Task: estimate the DFT (PBEsol) result for Ba₃CaRu₂Se₉ in P3̄m1, no. 164.
Answer: electronic DOS in a window of about ±0.4 eV centered on the Fermi energy 0.823 states/eV per atom